{"formula": "an isolated pair of neutral Sc and Hf atoms", "case": "lowest electronic state found, positive if the Hf end is positive", "xc": "scalar-relativistic r2SCAN", "dipole at 2.2 Å internuclear separation [D]": -0.31}
{"formula": "bare CoSi2(111), ending in a Si-Co-Si trilayer", "case": "N atom (bonded to 2 C and Zr) of intact adsorbed Zr(NEtMe)4, coverage 0.91 per nm²", "xc": "r2SCAN on r2SCAN+rVV10 geometries", "remark": "the hole is probably overscreened in this small cell", "Q_Bader of N (final state, incl. core-hole charge) [e]": -1.19, "ΔN_Bader of the adsorbate (core-hole state minus ground state, overestimates charge transfer)": 0.70}
{"formula": "F on O's site in amorphous InGaZnO4 of low density (4.75 g/cm³)", "case": "at an O site originally bonded to In at 2.11 Å, In at 2.14 Å, In at 2.26 Å, Fermi level at the conduction band minimum, against ½F2 and ½O2", "xc": "HISS", "remark": "a learned potential made the glass; not checked against measurements; one site in one model", "E_f (q = +1) [eV]": -1.03, "E_f (q = -1) [eV]": -0.46}
{"formula": "ceria (CeO₂)", "sg": "Fm3̄m, no. 225", "case": "Znᵢ center", "xc": "r2SCAN with HSE06 band edges + a polaron self-interaction correction", "remark": "a lower state may be missing; such peaks were too low in GaN", "emission peak energy for radiative hole capture in charge state +1 [eV]": 2.77}